Calculated properties

compound; space group; theory; average volume per atom [A^3/atom]
CaTb2Te4; P2/m, no. 10; r²SCAN+rVV10; 34.2